DFT results

When a vacancy on the C site near the SiO₂-on-4H-SiC(11̄00) interface (4H-SiC side of interface 2, depth 1.2 Å, site with 4 Si neighbors) is calculated with r²SCAN (remark: one site in one model; a metastable level in HSE06; the same calculation in HSE06 missed its lab check), the ε(+1/0) − E_VBM, 4H-SiC is 1.06 eV and the ε(0/-1) − E_VBM, 4H-SiC is 2.31 eV.